r2SCAN predicts that Ba3Pd4Al2 (space group C2/m) has a maximum ρλ over the transport axes of 41.9 ×10⁻¹⁶ Ω m².

r²SCAN+rVV10 predicts that K2PbHgBr6 (space group R3) has an average electron effective mass of 0.45 m_0.